Computed values

formula	symmetry	functional	result
rhombohedral CsMg(BF4)3	R-3c, No. 167	G0W0 with the Bethe-Salpeter equation (from r2SCAN)	theoretical optical gap by G0W0 and the Bethe-Salpeter equation 11.68 eV; energy of the lowest direct exciton by G0W0 and the Bethe-Salpeter equation 11.68 eV; theoretical binding energy of the exciton that the optical gap counts 1.83 eV
triclinic Cu2PtSi	P1, No. 1	r²SCAN	volume 13 Å³ per atom
Hg3Sb2Se3	R3m	r2SCAN+D4	volume 30 Å³ per atom
monoclinic Li3MnSiO4(O2)	P2_1/m, No. 11	HSE	formation energy -2.0 eV per atom
tetragonal CoGa2	P4/mmm, No. 123	r²SCAN	density 7.52 g/cm³; cohesive energy 3.67 eV/atom; states at Fermi level 0.517 per eV per atom
C3Sb4	P6/m	r2SCAN+rVV10	density 5.61 g/cm³; energy above competing phases 691 meV/atom; cohesive energy 4.21 eV/atom; states at Fermi level 0.37 per eV per atom
orthorhombic Zn4SnO5	Pmn2_1, No. 31	r2SCAN+rVV10	net magnetic moment 0.0 μB per atom
cubic Cu6GeWS8(210)	F-43m, No. 216	r²SCAN	surface energy 0.5 J/m²